rev-vdW-DF2 predicts that a vertical stack of monolayer SnS2 (top) and polar monolayer CuGaP2Se6 (bottom) (√3×√3 on 1×1, 30° rotation, polar layer bearing the strain, dipole-toward-SnS2 state minus dipole-away-from-SnS2 state) (remark: not checked against measurements; sensitive to the choice of valence shells) has a change in energy of -1.07 meV/Å². HSE06-D3(BJ) on r2SCAN+rVV10 geometries predicts that a vertical stack of monolayer PtS2 (top) and polar monolayer CuBiP2S6 (bottom) (√3×√3 on 1×1, 30° rotation, polar layer bearing the strain, dipole-toward-PtS2 state minus dipole-away-from-PtS2 state) (remark: not checked against measurements; probably too large, from the D3 term) has a change in energy of -3.29 meV/Å².